At the DFT (r2SCAN) level, Na4UO5 [I4/m, no. 87] (+2.25% [001] uniaxial strain, lateral dimensions fixed) shows a total (electronic + ionic) dielectric constant of 12.
At the DFT (r2SCAN) level, BaMg2Si2O7 [C2/c, no. 15] (+2% [100] uniaxial strain, lateral dimensions fixed) shows a total (electronic + ionic) dielectric constant of 10.
According to DFT-PBEsol, Cs2TiI6 [Fm-3m] (remark: doubtful) has a total (electronic + ionic) dielectric constant of 12.
Experimentally, SiC (phase not stated) has a static permittivity of 9.72 (single crystal, infrared Lorentz oscillator parameter). At the DFT-PBEsol level, 21H-SiC [P3m1, no. 156] shows a total (electronic + ionic) dielectric constant of 11.
According to DFT-PBEsol, K2UO4 [Cmmm, no. 65] has a total (electronic + ionic) dielectric constant of 7.
Experiment gives ZrO2 (phase not stated) a static permittivity of 25. According to DFT-PBEsol, anatase-type ZrO2 has a total (electronic + ionic) dielectric constant of 16.
According to DFT-PBEsol, RbK4CuAs2 [R-3m] (remark: doubtful) has a total (electronic + ionic) dielectric constant of 15.
At the DFT-PBEsol level, Li4UO5 [I4/m, no. 87] (biaxially strained by +2.25% in the (001) plane) shows a total (electronic + ionic) dielectric constant of 18.